compound; symmetry; functional; result; observed
BaPdI4O12; P1, #1; rVV10; "unit-cell edge length a 5.749 Å; lattice parameter b 7.364 Å; c 8.118 Å; lattice angle α 105.54 deg; crystallographic angle β 94.07 deg; interaxial angle gamma 112.57 deg"; -
indium phosphide; -; B3LYP; unit-cell edge length a 5.986 Å; a = 5.87 Å (cubic, single crystal)
bcc tantalum; -; optB88-vdW; unit-cell edge length a 3.309 Å; a = 3.3 Å (bcc, 298 K)
Fe2YbO4; R-3m, #166; r2SCAN+D4; "unit-cell edge length a 3.430 Å; c 24.915 Å"; a = 3.452 Å ((1,1)-type)